Calculated properties

| Crystal | Space group | System | Theory | Remark | Result |
|---|---|---|---|---|---|
| the reaction Ir(C2H4)2(Cp)* → Ir(C2H4)2* + (Cp)* on Ir(211) precovered with 1.6 (Cp) per nm² | - | 1.82 nm² cell | rev-vdW-DF2 | this method missed its lab check on clean surfaces' barriers; the barrier may be too high, as the path starts above the reactants' lowest state; the saddle has no imaginary mode on a rigid slab | apparent activation energy relative to the gas-phase reactant -2.67 eV; change in apparent activation energy relative to the clean surface, both measured from the gas phase 2.23 eV |
| amorphous Al2O3 sandwiched between TaN(001) electrodes | - | O atom (bonded to 4 Al at 1.78 to 2.16 Å; 5.2 Å into the amorphous Al2O3 from the electrode's outer plane) in a stack | PBEsol ΔSCF on r²SCAN geometries | atoms' shifts narrowly missed their lab check; one small model of the interface; the stack has a lower, rebuilt form; the shift's zero is unsure by a few tenths of an eV | O 1s binding energy shift relative to the average in amorphous Al2O3 at 3 to 5.5 Å from the metal 0.54 eV; initial-state O 1s CLS relative to the average line 3 to 5.5 Å into the amorphous Al2O3 from the metal 0.45 eV; total minus initial-state O 1s core-level shift (both relative to the mean line in amorphous Al2O3 at 3 to 5.5 Å from the metal) 0.09 eV |
| an As vacancy with added H near the interface of Al2O3 on cation-terminated In0.5Ga0.5As(001) | - | 2.0 Å into the In0.5Ga0.5As from interface 1, the upper cation-terminated (001) face of In0.5Ga0.5As against Al2O3 | HISS | one site in one model; a metastable level in HSE06; the passivant doesn't stay bonded at the defect; includes a wider rearrangement of the stack; its depth differs with its charge; the same calculation in HSE06 missed its lab check | thermodynamic charge transition level ε(+2/+1) referenced to the In0.5Ga0.5As valence band maximum 0.67 eV; thermodynamic charge transition level ε(+1/0) referenced to the In0.5Ga0.5As valence band maximum 0.03 eV |
| TiSi2 (titanium disilicide) | Cmcm | vacancy-mediated migration of tungsten, replacing titanium, paired with a titanium vacancy, with a < c < b | PBEsol on r²SCAN geometries | not checked against measurements; an upper bound; activation energies built on it missed their lab check | E_m along [100] 5.66 eV; upper-bound migration barrier for diffusion in the (010) plane 5.66 eV; E_m (3D), upper bound 7.17 eV; highest transition-state energy among the impurity hops, referenced to the ground-state impurity–vacancy complex 4.44 eV |
| a shorted capacitor of wurtzite Al0.67Sc0.33N (0001) between Mo(110) electrodes | - | 8 cation planes thick, ordered alloy with zigzag chains of the rarer cation, bcc Mo strained to fit the film, abrupt single-domain model, with W in place of the metal of the electrode's first plane at its top interface, at the bottom electrode | LDA on r²SCAN+rVV10 geometries | the same calculation in r2SCAN+rVV10 missed its lab check; includes any change in the interface's bonding | ferroelectric modulation of the electron barrier height (polarisation away from minus towards the electrode) -0.30 eV |
| zinc-blende ZnSe | F-43m | Sc on Zn's site | DFT (r2SCAN) | - | nearest-neighbor Sc-Se distance (charge state 0) 2.60 Å; Sc displacement from the ideal lattice site, charge state 0 0.05 Å |
| H-transfer step from adsorbed CH2N to the Pt(111) surface, CH2N* → HCN* + H* | - | - | RPBE//rev-vdW-DF2 | not checked against measurements | reaction energy E_rxn, non-interacting separate adsorbates 0.01 eV |
| bare α-Al2O3(1-102) | - | ordered monolayer of the carboxylic acid C5H10O2 (R-COOH → RCOO* + H*, R = butyl, H* on a surface anion), 2.74 molecules per nm², 2 per cell | rev-vdW-DF2 | this kind of calculation missed its lab check | film thickness from the topmost atom of the uncoated substrate to the topmost atom of the monolayer, ignoring hydrogen 4.5 Å |
| bixbyite In2O3 | Ia-3 | P on O's site, charge +2, spin 1/2, about C1 symmetry, nucleus: O with 4 In at 2.13 to 2.25 Å, 2.95 Å from the atom with the most spin | r²SCAN on HSE06 geometries | this charge is never the stable one; in a test radical the isotropic part was over 25% off the all-electron value | ¹⁷O isotropic hyperfine coupling constant -15.0 MHz; anisotropic part b of the ¹⁷O hyperfine interaction (A∥ = a_iso + 2b) -8.61 MHz |
| ligand-exchange pathway from InH2(CH3) + SiH4 to InH3 + SiH3CH3 in the gas phase | - | - | transition-state theory with Eckart tunneling on PW6B95-D3(BJ)//ωB97X-D3(BJ) | not checked against measurements | log₁₀ of the rate coefficient in cm³ molecule⁻¹ s⁻¹ at 100 °C in the high-pressure limit -31.0; log₁₀ of the rate coefficient in cm³ molecule⁻¹ s⁻¹ at 200 °C in the high-pressure limit -27.2; log₁₀ of the rate coefficient in cm³ molecule⁻¹ s⁻¹ at 300 °C in the high-pressure limit -24.8; log₁₀ of the rate coefficient in cm³ molecule⁻¹ s⁻¹ at 400 °C in the high-pressure limit -23.0 |
| amorphous Ga-Zn oxide (Ga:Zn = 1:2) | - | O atom (of a hydroxyl; neighbours Zn at 1.94 Å (which has 4 O), Zn at 2.05 Å (4 O), Zn at 2.25 Å (3 O); H at 0.969 Å; 0.97 Å from the defect) at interstitial H (charge -1; as a hydroxyl; nearest metals Zn at 2.3 Å, Zn at 2.4 Å, Zn at 2.4 Å, Zn at 2.7 Å and Ga at 2.9 Å) | LAK on r²SCAN geometries | such values missed their lab check; a learned potential made the glass; it may ionize in a larger cell; metals trap two of the electrons, and in HSE06 such forms are almost never as stable as charge +1; includes a lasting rearrangement of the glass | ¹⁷O NMR quadrupolar coupling parameter C_Q -6.21 MHz; η_Q 0.63 |
| β-gallium(III) oxide | C2/m | complex of a beryllium-on-gallium substitution and an aluminum-on-gallium substitution, charge 0, spin 1/2, on the Ga site with 4 O at a mean 1.84 Å and the Ga site with 6 O at a mean 2.00 Å, about C1 symmetry, nucleus: O with 1 Be at 2.01 Å and 2 Ga at 2.08 Å, with the most spin | r²SCAN on HSE06 geometries | - | ¹⁷O quadrupole coupling constant -12.8 MHz; N↑ − N↓ in the atom's Voronoi cell 0.847 electrons |
| gaseous SiF2Br | - | name: bromodifluorosilyl radical | G0W0@ωB97X-D3(BJ)//ωB97X-D3(BJ) | not checked against measurements | binding energy of occupied level 1 counted down from the HOMO, degenerate levels counted once 10.0 eV; binding energy of occupied level 2 counted down from the HOMO, degenerate levels counted once 11.8 eV; binding energy of occupied level 3 counted down from the HOMO, degenerate levels counted once 12.1 eV; binding energy of occupied level 4 counted down from the HOMO, degenerate levels counted once 14.1 eV; binding energy of occupied level 5 counted down from the HOMO, degenerate levels counted once 14.7 eV; binding energy of occupied level 6 counted down from the HOMO, degenerate levels counted once 16.1 eV |
| H_i in a-SnO2 | - | simulation cell of 156 atoms, sample ID 6 | hybrid DFT (HSE06) | a learned potential made the glass; not checked against measurements; the RPA puts such levels lower in energy | +1/-1 charge-state transition level measured downward from the CBM (each charge at its preferred site, non-hydride configurations excluded at -1) -1.21 eV; +1/-1 transition level depth below the conduction band edge, from the global-minimum site of each charge state -0.56 eV |
| interstitial O near the a-ZrO2/a-SiO2 interface | - | 0.6 Å from interface 1 in a-ZrO2, bonded to 2 O for q = +2 and to 2 Si + 1 Zr for q = -2 | hybrid DFT (HSE06) | one site in one model; the defect moves or rebonds away from this site; its depth differs with its charge; this method missed its lab check; includes rebonding | unrelaxed trap level (+2 → +1, initial-state geometry) above the valence band top of amorphous ZrO2 4.93 eV; E(q = +1, geometry of q = +2) − E(q = +1, relaxed geometry) 4.86 eV; mass-weighted structural difference between the equilibrium geometries in charge states +2 and +1 18.2 amu^½ Å |
| CdF2(111) facet | - | reaction Cd* + 2 F* + 2 CO(g) → Cd vacancy + CdF2(CO)2(g) at a top Cd atom (originally bonded to 7 F), 1.50 nm² slab cell | HSE06-D3(BJ)//r²SCAN+rVV10 | not checked against measurements | overall reaction energy per atom removed 3.82 eV |